Simulation summary

AgO₄F in C2/m, No. 12; r2SCAN+rVV10; hole eff. mass (12° from ab-plane normal) 1.4 mₑ; effective hole mass along a direction 12° from the a axis 1.9 mₑ; b-axis hole effective mass 2.4 mₑ
Pu₂CsO₈ in P1, No. 1; r²SCAN; c-axis hole effective mass 16 mₑ
KHgCoCl6 in C2; r2SCAN+U+rVV10; effective hole mass along a direction 2° from the a axis 2.6 mₑ; b-axis hole effective mass 17 mₑ; hole eff. mass (2° from ab-plane normal) 22 mₑ
ZrSeS in P2₁/m, No. 11; r2SCAN+rVV10; c-axis hole effective mass 0.31 mₑ; b-axis hole effective mass 2.1 mₑ; m*_h,a 2.4 mₑ